{"formula": "V_O + F near the interface of a-La2O3 on a-SiO2", "case": "depth in a-SiO2 = 0.3 Å, relative to interface 1", "xc": "r²SCAN", "remark": "one site in one model; not checked against measurements", "Eb (positive if bound) vs. interstitial F 4.8 Å into amorphous SiO2, EF at the valence band maximum of amorphous La2O3 [eV]": 3.27, "EB, positive when bound, relative to interstitial F 4.8 Å deep in amorphous SiO2, EF at the centre of the amorphous La2O3 gap [eV]": 3.12}
{"formula": "V_O + F near the interface of a-HfO2 on a-SiO2", "case": "depth in a-SiO2 = 1.5 Å, relative to interface 1", "xc": "HSE06", "remark": "one site in one model; not checked against measurements", "Eb (positive if bound) vs. interstitial F 4.8 Å into amorphous SiO2, EF at the valence band maximum of amorphous HfO2 [eV]": 3.46, "EB, positive when bound, relative to interstitial F 4.8 Å deep in amorphous SiO2, EF at the centre of the amorphous HfO2 gap [eV]": 3.46, "F dissociation energy to interstitial F 4.8 Å into a-SiO2, EF at the CBM of a-HfO2 [eV]": 0.81}